## rutile SnO2 (P42/mnm), Sc on Sn's site, charge 0, spin 1/2, about Cs symmetry, nucleus: Sn with 6 O at 2.00 to 2.16 Å, 2.16 Å from the atom with the most spin
DD-PBE0 on HSE06 geometries results
remark: the isotropic part lacks core polarization
isotropic ¹¹⁹Sn hyperfine coupling constant A_iso: 117 MHz
anisotropic ¹¹⁹Sn hyperfine coupling constant b (A∥ = a + 2b): 4.73 MHz